TaV3Pt4 (space group Pmm2); r2SCAN; N(E) within ~0.2 eV of E_F: 0.687 states/eV per atom
Hf4Co2Cu (space group R-3m), uniaxial strain ∥ [0001]: +2.4%; r2SCAN; mean transverse strain ε_trans: -0.845 %
Zn2Hg2SeTe3 (space group P3m1); AK13; electron effective mass m*: 0.09 m_e
PtZnPb2O6 (space group R3); PET-OMat-S (machine-learned potential) (remark: without LO-TO splitting); top zone-centre optical mode: 565 1/cm
rhombohedral UCaO4; revTPSS (remark: doubtful); electron effective mass m*: 3.55 m_e
ScAgHfSe4 (space group Imma); r2SCAN; atomic volume: 25.0 Å³/atom
C7H3F2N (space group P21/m), at 1.5 gigapascals; optB88-vdW (remark: doubtful); m_h* (harmonic average over directions): 2.912 m_e
CoIrNi4Zn2C2 (space group I4/mmm); SCAN; N(E) within ~0.2 eV of E_F: 0.576 states/eV per atom